Relaxed structures from a DFT study of CH3NC(CH3)NC adsorbed on Co(0001)

They can include metastable forms and reference structures, such as a clean host or a free molecule. Learned potentials proposed many of the starting structures, and made any amorphous part.

A slab (C4Co64H6N2, net moment 102.1 μB), relaxed in rev-vdW-DF2 with the first 32 atoms held:
76
Lattice="9.913 0 0 -4.9565 8.5849 0 0 0 25" pbc="T T F"
Co 0 1.431 6
Co 2.478 1.431 6
Co 4.957 1.431 6
Co 7.435 1.431 6
Co -1.239 3.577 6
Co 1.239 3.577 6
Co 3.717 3.577 6
Co 6.196 3.577 6
Co -2.478 5.723 6
Co 0 5.723 6
Co 2.478 5.723 6
Co 4.957 5.723 6
Co -3.717 7.87 6
Co -1.239 7.87 6
Co 1.239 7.87 6
Co 3.717 7.87 6
Co 1.239 0.715 8.001
Co 3.717 0.715 8.001
Co 6.196 0.715 8.001
Co 8.674 0.715 8.001
Co 0 2.862 8.001
Co 2.478 2.862 8.001
Co 4.957 2.862 8.001
Co 7.435 2.862 8.001
Co -1.239 5.008 8.001
Co 1.239 5.008 8.001
Co 3.717 5.008 8.001
Co 6.196 5.008 8.001
Co -2.478 7.154 8.001
Co 0 7.154 8.001
Co 2.478 7.154 8.001
Co 4.957 7.154 8.001
Co 0 1.431 10.028
Co 2.48 1.432 10.035
Co 7.432 1.429 10.037
Co -1.225 3.58 10.031
Co 1.255 3.583 10.027
Co 6.221 3.574 10.004
Co -2.461 5.731 10.02
Co 0.011 5.73 10.036
Co 2.492 5.718 10.04
Co 4.944 5.703 10.049
Co -3.717 7.859 10.02
Co -1.225 7.876 10.034
Co 3.719 7.867 10.032
Co 4.968 1.436 10.061
Co 3.721 3.563 10.078
Co 1.245 7.878 10.052
Co 6.255 5.054 11.934
Co 1.184 0.688 11.955
Co 3.634 0.689 12.012
Co 8.655 0.71 11.971
Co 0.01 2.855 11.968
Co 7.486 2.869 11.963
Co -1.22 5.009 11.971
Co 1.239 5.008 11.971
Co 0.013 7.136 11.98
Co 2.486 7.143 11.975
Co 4.944 7.145 11.963
Co -2.478 7.161 11.96
Co 6.209 0.695 12.082
Co 2.404 2.808 12.063
Co 5.073 2.978 12.052
Co 3.697 4.974 12.084
C 4.964 1.455 13.202
N 4.194 3.862 13.587
N 3.855 1.516 13.918
C 3.234 2.821 13.914
H 5.686 5.129 14.393
C 4.898 4.447 14.746
H 1.783 4.034 14.949
H 1.5 2.276 15.054
C 2.272 3.056 15.052
H 5.362 3.643 15.346
H 4.203 5.022 15.379
H 2.799 3.014 16.023

A slab (C4Co64H6N2, net moment 102.6 μB), relaxed in rev-vdW-DF2 with the first 32 atoms held:
76
Lattice="9.913 0 0 -4.9565 8.5849 0 0 0 25" pbc="T T F"
Co 0 1.431 6
Co 2.478 1.431 6
Co 4.957 1.431 6
Co 7.435 1.431 6
Co -1.239 3.577 6
Co 1.239 3.577 6
Co 3.717 3.577 6
Co 6.196 3.577 6
Co -2.478 5.723 6
Co 0 5.723 6
Co 2.478 5.723 6
Co 4.957 5.723 6
Co -3.717 7.87 6
Co -1.239 7.87 6
Co 1.239 7.87 6
Co 3.717 7.87 6
Co 1.239 0.715 8.001
Co 3.717 0.715 8.001
Co 6.196 0.715 8.001
Co 8.674 0.715 8.001
Co 0 2.862 8.001
Co 2.478 2.862 8.001
Co 4.957 2.862 8.001
Co 7.435 2.862 8.001
Co -1.239 5.008 8.001
Co 1.239 5.008 8.001
Co 3.717 5.008 8.001
Co 6.196 5.008 8.001
Co -2.478 7.154 8.001
Co 0 7.154 8.001
Co 2.478 7.154 8.001
Co 4.957 7.154 8.001
Co 2.49 1.425 10.033
Co 4.971 1.428 10.041
Co 7.436 1.426 10.026
Co 0.013 1.454 10.05
Co 3.719 3.574 10.034
Co 6.19 3.577 10.014
Co -2.47 5.715 10.036
Co 0.006 5.725 10.033
Co 2.482 5.715 10.033
Co 4.962 5.72 10.034
Co -3.713 7.868 10.034
Co -1.23 7.867 10.038
Co 1.25 7.874 10.04
Co 3.72 7.854 10.015
Co -1.207 3.564 10.053
Co 1.22 3.558 10.068
Co 1.252 0.706 11.967
Co 3.741 0.713 11.978
Co 8.705 0.676 11.964
Co 2.496 2.852 11.962
Co 4.95 2.872 11.975
Co 7.42 2.907 11.967
Co -1.236 5.015 11.97
Co 1.242 5.017 11.961
Co 3.728 5.01 11.972
Co 6.201 5.01 11.97
Co 2.487 7.135 11.974
Co -2.469 7.154 11.977
Co 0.014 7.168 11.975
Co 4.965 7.152 11.968
Co 6.2 0.711 12.078
Co -0.006 2.852 12.23
C 7.516 1.48 13.225
N -0.058 2.809 14.195
H 1.781 3.839 14.194
N 7.821 1.647 14.466
C 1.055 3.441 14.918
C -1.006 2.269 14.965
H 0.708 4.284 15.54
H 1.585 2.717 15.559
C -0.928 2.314 16.466
H -0.024 1.807 16.835
H -0.887 3.352 16.833
H 8.103 1.821 16.885

A slab (C4Co64H6N2, net moment 102.6 μB), relaxed in rev-vdW-DF2 with the first 32 atoms held:
76
Lattice="9.913 0 0 -4.9565 8.5849 0 0 0 25" pbc="T T F"
Co 0 1.431 6
Co 2.478 1.431 6
Co 4.957 1.431 6
Co 7.435 1.431 6
Co -1.239 3.577 6
Co 1.239 3.577 6
Co 3.717 3.577 6
Co 6.196 3.577 6
Co -2.478 5.723 6
Co 0 5.723 6
Co 2.478 5.723 6
Co 4.957 5.723 6
Co -3.717 7.87 6
Co -1.239 7.87 6
Co 1.239 7.87 6
Co 3.717 7.87 6
Co 1.239 0.715 8.001
Co 3.717 0.715 8.001
Co 6.196 0.715 8.001
Co 8.674 0.715 8.001
Co 0 2.862 8.001
Co 2.478 2.862 8.001
Co 4.957 2.862 8.001
Co 7.435 2.862 8.001
Co -1.239 5.008 8.001
Co 1.239 5.008 8.001
Co 3.717 5.008 8.001
Co 6.196 5.008 8.001
Co -2.478 7.154 8.001
Co 0 7.154 8.001
Co 2.478 7.154 8.001
Co 4.957 7.154 8.001
Co 0.002 1.415 10.015
Co 2.483 1.429 10.034
Co 4.966 1.428 10.038
Co 7.446 1.435 10.04
Co -1.238 3.572 10.026
Co 1.252 3.6 10.05
Co 3.73 3.571 10.033
Co 6.21 3.575 10.041
Co -2.484 5.724 10.014
Co 4.958 5.72 10.034
Co -3.711 7.867 10.034
Co -1.231 7.862 10.035
Co 1.245 7.872 10.033
Co 3.721 7.862 10.032
Co 0.032 5.711 10.053
Co 2.459 5.704 10.068
Co 1.248 0.713 11.968
Co 3.727 0.716 11.977
Co 6.21 0.73 11.975
Co 8.683 0.697 11.974
Co 0.031 2.822 11.965
Co 2.491 2.853 11.967
Co 4.98 2.86 11.978
Co 3.735 4.999 11.963
Co 6.189 5.018 11.975
Co -1.254 5.053 11.967
Co -2.473 7.156 11.97
Co 0.003 7.162 11.97
Co 2.481 7.163 11.96
Co 4.967 7.156 11.972
Co 7.439 2.857 12.078
Co 1.233 4.999 12.23
C -1.157 3.627 13.225
N 1.179 4.96 14.195
H 3.013 6 14.194
N -0.853 3.794 14.466
C 2.29 5.595 14.917
C 0.234 4.416 14.965
H 1.94 6.431 15.544
H 2.827 4.871 15.553
C 0.314 4.457 16.466
H 1.221 3.952 16.831
H 0.352 5.493 16.837
H -0.565 3.958 16.885

A slab (C4Co64H6N2, net moment 102.6 μB), relaxed in rev-vdW-DF2 with the first 32 atoms held:
76
Lattice="9.913 0 0 -4.9565 8.5849 0 0 0 25" pbc="T T F"
Co 0 1.431 6
Co 2.478 1.431 6
Co 4.957 1.431 6
Co 7.435 1.431 6
Co -1.239 3.577 6
Co 1.239 3.577 6
Co 3.717 3.577 6
Co 6.196 3.577 6
Co -2.478 5.723 6
Co 0 5.723 6
Co 2.478 5.723 6
Co 4.957 5.723 6
Co -3.717 7.87 6
Co -1.239 7.87 6
Co 1.239 7.87 6
Co 3.717 7.87 6
Co 1.239 0.715 8.001
Co 3.717 0.715 8.001
Co 6.196 0.715 8.001
Co 8.674 0.715 8.001
Co 0 2.862 8.001
Co 2.478 2.862 8.001
Co 4.957 2.862 8.001
Co 7.435 2.862 8.001
Co -1.239 5.008 8.001
Co 1.239 5.008 8.001
Co 3.717 5.008 8.001
Co 6.196 5.008 8.001
Co -2.478 7.154 8.001
Co 0 7.154 8.001
Co 2.478 7.154 8.001
Co 4.957 7.154 8.001
Co 0.001 1.43 10.027
Co 2.484 1.427 10.025
Co 4.964 1.426 10.035
Co 7.446 1.425 10.04
Co 1.245 3.574 10.027
Co 3.724 3.575 10.025
Co 6.204 3.564 10.007
Co 2.479 5.723 10.027
Co 4.958 5.735 10.041
Co -3.727 7.862 10.04
Co -1.224 7.869 10.006
Co 1.25 7.863 10.04
Co 3.727 7.864 10.044
Co -1.236 3.599 10.054
Co -2.448 5.706 10.069
Co -0.018 5.71 10.054
Co 1.237 0.734 11.969
Co 3.722 0.721 11.966
Co 6.204 0.711 11.982
Co 8.687 0.701 11.979
Co 0.003 2.854 11.951
Co 2.486 2.857 11.963
Co 4.955 2.855 11.966
Co 7.43 2.86 11.964
Co 1.247 5.01 11.951
Co 3.701 5 11.969
Co 6.147 4.965 11.973
Co 2.497 7.15 11.979
Co -2.465 7.218 11.973
Co 0 7.159 11.964
Co 4.989 7.135 12.101
Co -1.25 5.014 12.252
C -3.58 6.36 13.26
H 0.549 3.964 14.185
N -1.271 5.027 14.214
N -3.29 6.194 14.501
C -0.156 4.382 14.919
C -2.206 5.569 14.998
H 0.4 5.104 15.542
H -0.505 3.553 15.557
C -2.116 5.519 16.497
H -2.097 4.48 16.862
H -2.983 6.03 16.925
H -1.197 6.004 16.859

A slab (C4Co64H6N2, net moment 102.6 μB), relaxed in rev-vdW-DF2 with the first 32 atoms held:
76
Lattice="9.913 0 0 -4.9565 8.5849 0 0 0 25" pbc="T T F"
Co 0 1.431 6
Co 2.478 1.431 6
Co 4.957 1.431 6
Co 7.435 1.431 6
Co -1.239 3.577 6
Co 1.239 3.577 6
Co 3.717 3.577 6
Co 6.196 3.577 6
Co -2.478 5.723 6
Co 0 5.723 6
Co 2.478 5.723 6
Co 4.957 5.723 6
Co -3.717 7.87 6
Co -1.239 7.87 6
Co 1.239 7.87 6
Co 3.717 7.87 6
Co 1.239 0.715 8.001
Co 3.717 0.715 8.001
Co 6.196 0.715 8.001
Co 8.674 0.715 8.001
Co 0 2.862 8.001
Co 2.478 2.862 8.001
Co 4.957 2.862 8.001
Co 7.435 2.862 8.001
Co -1.239 5.008 8.001
Co 1.239 5.008 8.001
Co 3.717 5.008 8.001
Co 6.196 5.008 8.001
Co -2.478 7.154 8.001
Co 0 7.154 8.001
Co 2.478 7.154 8.001
Co 4.957 7.154 8.001
Co 0.002 1.416 10.016
Co 2.482 1.43 10.034
Co 4.966 1.429 10.038
Co 7.446 1.435 10.04
Co -1.238 3.572 10.026
Co 3.729 3.571 10.033
Co 6.209 3.575 10.041
Co -2.485 5.724 10.014
Co 4.957 5.721 10.034
Co -3.712 7.867 10.034
Co -1.232 7.862 10.035
Co 1.245 7.872 10.033
Co 3.721 7.862 10.033
Co 1.251 3.6 10.051
Co 0.032 5.711 10.052
Co 2.459 5.705 10.068
Co 1.248 0.714 11.968
Co 3.726 0.717 11.977
Co 6.209 0.73 11.975
Co 8.683 0.697 11.974
Co 0.031 2.823 11.967
Co 2.49 2.854 11.968
Co 4.979 2.86 11.978
Co 3.734 4.998 11.962
Co 6.188 5.018 11.974
Co -1.256 5.053 11.965
Co -2.474 7.156 11.969
Co 0.002 7.163 11.969
Co 2.481 7.164 11.961
Co 4.967 7.156 11.972
Co 7.439 2.857 12.078
Co 1.231 5.002 12.231
C -1.158 3.627 13.225
N 1.162 4.987 14.195
H 2.987 6.042 14.195
N -0.86 3.804 14.466
C 2.256 5.651 14.918
C 0.215 4.447 14.965
H 1.889 6.502 15.516
H 2.788 4.95 15.582
C 0.276 4.519 16.466
H 0.292 5.564 16.814
H -0.6 4.016 16.885
H 1.187 4.037 16.854
